Computed values

When Te_{Se} in Bi2O2Se (I4/mmm, No. 139) (12.5% Te doping) is calculated with HSE06, the unit-cell parameter a is 3.888 Å, the lattice parameter c is 12.31 Å, the avg. dopant–NN distance (20 neighbors) is 3.573 Å and the relative variation of the volume per atom is 1.207 %.
We ran HSE06 on Sb_{Ge} (5-fold site) in Ca2Ge3Ir4Zn (C222, No. 21) (substituted fraction x = 1/9) and found that its substitutional energy is 0.64 eV.